compound  system  functional  remark  result
a free-standing (-111) film of 6 cation layers cut from monoclinic (P21/c) Hf0.5Zr0.5O2  Hf and Zr in alternate planes, bare, doped with 2 Sm for Hf and 1 O vacancy per 44 Å² cell, dopants in the middle layers  r²SCAN+rVV10  not checked against measurements  mean change on doping in the bond vectors of cation layer 1 (counted from the surface, mean of both faces) 0.10 Å; mean change on doping in the bond vectors of cation layer 2 (counted from the surface, mean of both faces) 0.14 Å; mean change on doping in the bond vectors of cation layer 3 (counted from the surface, mean of both faces) 0.30 Å
free-standing HfO2 slab (parent phase: monoclinic P21/c, orientation: (111), cation layers: 6)  clean surfaces, 1 substitutional Si for Hf in a 49 Å² lateral cell, dopants at the film centre  r²SCAN+rVV10  not checked against measurements  mean change on doping in the bond vectors of cation layer 1 (counted from the surface, mean of both faces) 0.04 Å; mean change on doping in the bond vectors of cation layer 2 (counted from the surface, mean of both faces) 0.08 Å; mean change on doping in the bond vectors of cation layer 3 (counted from the surface, mean of both faces) 0.22 Å
T-phase (P42/nmc) HfO2 (101) film with 6 layers of metal ions and vacuum on both sides  indexed on a 3.6 × 3.6 × 5.2 Å cell, clean, co-doped with 1 Al for Hf and 1 F for O per 45 Å² cell in the second cation layer  r²SCAN+rVV10  not checked against measurements; the doped film is only metastable  mean change on doping in the bond vectors of cation layer 1 (counted from the face near the dopants) 0.44 Å; mean change on doping in the bond vectors of cation layer 2 (counted from the face near the dopants) 0.50 Å; mean change on doping in the bond vectors of cation layer 3 (counted from the face near the dopants) 0.30 Å; mean change on doping in the bond vectors of cation layer 4 (counted from the face near the dopants) 0.14 Å; mean change on doping in the bond vectors of cation layer 5 (counted from the face near the dopants) 0.05 Å; mean change on doping in the bond vectors of cation layer 6 (counted from the face near the dopants) 0.03 Å
free-standing Hf0.5Zr0.5O2 slab (parent phase: monoclinic P21/c, orientation: (-111), cation layers: 6)  alternating Hf and Zr planes, bare slab, 1 Ca replacing Hf plus 1 O vacancy per 44 Å² in-plane cell, dopants one cation layer below the surface  r²SCAN+rVV10  not checked against measurements; includes a move of the O vacancy to the surface  mean change on doping in the bond vectors of cation layer 1 (counted from the face near the dopants) 0.81 Å; mean change on doping in the bond vectors of cation layer 2 (counted from the face near the dopants) 0.38 Å; mean change on doping in the bond vectors of cation layer 3 (counted from the face near the dopants) 0.14 Å; mean change on doping in the bond vectors of cation layer 4 (counted from the face near the dopants) 0.07 Å; mean change on doping in the bond vectors of cation layer 5 (counted from the face near the dopants) 0.03 Å; mean change on doping in the bond vectors of cation layer 6 (counted from the face near the dopants) 0.02 Å
slab model of the orthorhombic Pca21 ZrO2 (100) surface (free-standing, 6 cation layers)  1×2 surface supercell, polar axis c, bare, 1 Si on the Zr sublattice per 51 Å² cell, dopants in the outermost cation layer  r²SCAN+rVV10  not checked against measurements  mean change on doping in the bond vectors of cation layer 1 (counted from the face near the dopants) 0.61 Å; mean change on doping in the bond vectors of cation layer 2 (counted from the face near the dopants) 0.34 Å; mean change on doping in the bond vectors of cation layer 3 (counted from the face near the dopants) 0.16 Å; mean change on doping in the bond vectors of cation layer 4 (counted from the face near the dopants) 0.06 Å; mean change on doping in the bond vectors of cation layer 5 (counted from the face near the dopants) 0.04 Å; mean change on doping in the bond vectors of cation layer 6 (counted from the face near the dopants) 0.03 Å
slab model of the orthorhombic Pca21 ZrO2 (100) surface (free-standing, 6 cation layers)  c-polar, 1×2, unterminated surfaces, Ge for Zr at 1 per 51 Å² cell, dopants sited in the second cation layer  r²SCAN+rVV10  not checked against measurements; includes the doped film's leaving its phase  mean change on doping in the bond vectors of cation layer 1 (counted from the face near the dopants) 0.31 Å; mean change on doping in the bond vectors of cation layer 2 (counted from the face near the dopants) 0.38 Å; mean change on doping in the bond vectors of cation layer 3 (counted from the face near the dopants) 0.37 Å; mean change on doping in the bond vectors of cation layer 4 (counted from the face near the dopants) 0.38 Å; mean change on doping in the bond vectors of cation layer 5 (counted from the face near the dopants) 0.31 Å; mean change on doping in the bond vectors of cation layer 6 (counted from the face near the dopants) 0.20 Å
(10-10) slab in vacuum with 6 cation layers cleaved from bulk wurtzite GaN (space group P6_3mc)  1 Al (on Ga) per 33 Å² 2×1 cell, clean faces, dopants in the first cation layer  r²SCAN+rVV10  not checked against measurements  mean change on doping in the bond vectors of cation layer 1 (counted from the face near the dopants) 0.05 Å; mean change on doping in the bond vectors of cation layer 2 (counted from the face near the dopants) 0.02 Å; mean change on doping in the bond vectors of cation layer 3 (counted from the face near the dopants) 0.00 Å; mean change on doping in the bond vectors of cation layer 4 (counted from the face near the dopants) 0.00 Å; mean change on doping in the bond vectors of cation layer 5 (counted from the face near the dopants) 0.00 Å; mean change on doping in the bond vectors of cation layer 6 (counted from the face near the dopants) 0.00 Å
a free-standing (100) film of 6 cation layers cut from polar orthorhombic (Pca21) Hf0.5Zr0.5O2  polar axis c, Hf and Zr in alternate planes, 1×2 cell, bare, doped with 2 In for Hf and 1 O vacancy per 51 Å² cell, dopants in the middle layers  r²SCAN+rVV10  not checked against measurements; the doped film is only metastable  mean change on doping in the bond vectors of cation layer 1 (counted from the face with the higher vacuum level before doping) 0.35 Å; mean change on doping in the bond vectors of cation layer 2 (counted from the face with the higher vacuum level before doping) 0.41 Å; mean change on doping in the bond vectors of cation layer 3 (counted from the face with the higher vacuum level before doping) 0.34 Å; mean change on doping in the bond vectors of cation layer 4 (counted from the face with the higher vacuum level before doping) 0.08 Å; mean change on doping in the bond vectors of cation layer 5 (counted from the face with the higher vacuum level before doping) 0.03 Å; mean change on doping in the bond vectors of cation layer 6 (counted from the face with the higher vacuum level before doping) 0.02 Å
a free-standing (101) film of 6 cation layers cut from tetragonal (P42/nmc) ZrO2  indexed on a 3.6 × 3.6 × 5.2 Å cell, bare, doped with 1 Be for Zr and 1 O vacancy per 45 Å² cell, dopants in the outermost cation layer  r²SCAN+rVV10  not checked against measurements  mean change on doping in the bond vectors of cation layer 1 (counted from the face near the dopants) 0.77 Å; mean change on doping in the bond vectors of cation layer 2 (counted from the face near the dopants) 0.23 Å; mean change on doping in the bond vectors of cation layer 3 (counted from the face near the dopants) 0.05 Å; mean change on doping in the bond vectors of cation layer 4 (counted from the face near the dopants) 0.02 Å; mean change on doping in the bond vectors of cation layer 5 (counted from the face near the dopants) 0.02 Å; mean change on doping in the bond vectors of cation layer 6 (counted from the face near the dopants) 0.05 Å
free-standing TiO2(110) thin film (rutile, P42/mnm, 6 cation layers)  (2×1) slab cell, clean, 2 Ga-for-Ti substitution and 1 V_O per 38 Å² surface unit cell, dopants in the surface cation plane  r²SCAN+rVV10  not checked against measurements  mean change on doping in the bond vectors of cation layer 1 (counted from the face near the dopants) 0.53 Å; mean change on doping in the bond vectors of cation layer 2 (counted from the face near the dopants) 0.06 Å; mean change on doping in the bond vectors of cation layer 3 (counted from the face near the dopants) 0.03 Å; mean change on doping in the bond vectors of cation layer 4 (counted from the face near the dopants) 0.01 Å; mean change on doping in the bond vectors of cation layer 5 (counted from the face near the dopants) 0.01 Å; mean change on doping in the bond vectors of cation layer 6 (counted from the face near the dopants) 0.00 Å
a free-standing (001) film of 6 cation layers cut from polar orthorhombic (Pca21) HfO2  polar axis c, 1×2 cell, with 2 × (OH⁻ added on the positive face and H⁺ added on the negative face), doped with 1 La for Hf and 1 F for O per 52 Å² cell, dopants in the outermost cation layer at the polarization's negative face  r²SCAN+rVV10  not checked against measurements  mean change on doping in the bond vectors of cation layer 1 (counted from the polarization's positive face) 0.00 Å; mean change on doping in the bond vectors of cation layer 2 (counted from the polarization's positive face) 0.01 Å; mean change on doping in the bond vectors of cation layer 3 (counted from the polarization's positive face) 0.02 Å; mean change on doping in the bond vectors of cation layer 4 (counted from the polarization's positive face) 0.05 Å; mean change on doping in the bond vectors of cation layer 5 (counted from the polarization's positive face) 0.17 Å; mean change on doping in the bond vectors of cation layer 6 (counted from the polarization's positive face) 0.39 Å
free-standing ZrO2 slab (parent phase: monoclinic P21/c, orientation: (001), cation layers: 6)  2×1 cell, bare, 2 Dy on Zr sites and 1 O vacancy per 54 Å² cell, dopants in the middle layers  r²SCAN+rVV10  not checked against measurements; includes the doped film's leaving its phase  mean change on doping in the bond vectors of cation layer 1 (counted from the surface, mean of both faces) 0.21 Å; mean change on doping in the bond vectors of cation layer 2 (counted from the surface, mean of both faces) 0.38 Å; mean change on doping in the bond vectors of cation layer 3 (counted from the surface, mean of both faces) 0.66 Å
free-standing TiO2(110) thin film (rutile, P42/mnm, 6 cation layers)  1 Zr (on Ti) per 38 Å² 2×1 cell, clean faces, dopants in the first cation layer  r²SCAN+rVV10  not checked against measurements  mean change on doping in the bond vectors of cation layer 1 (counted from the face near the dopants) 0.08 Å; mean change on doping in the bond vectors of cation layer 2 (counted from the face near the dopants) 0.02 Å; mean change on doping in the bond vectors of cation layer 3 (counted from the face near the dopants) 0.00 Å; mean change on doping in the bond vectors of cation layer 4 (counted from the face near the dopants) 0.00 Å; mean change on doping in the bond vectors of cation layer 5 (counted from the face near the dopants) 0.01 Å; mean change on doping in the bond vectors of cation layer 6 (counted from the face near the dopants) 0.01 Å